Calculated properties

Task: estimate the DFT-r2SCAN result for an O atom (bonded to 2 In and 1 Zn; 4.00 Å from the defect) at an O vacancy holding two H (charge +2; as one H on metal and a hydroxyl; the missing O was bonded to 4 In; nearest metals In at 2.3 Å, In at 2.3 Å, In at 2.3 Å, In at 2.6 Å and Ga at 3.6 Å) in underdense amorphous InGaZnO4 of density 5.53 g/cm³ (remark: such values missed their lab check; a learned potential made the glass).
Answer: C_Q(¹⁷O) 5.25 MHz and EFG tensor asymmetry 0.50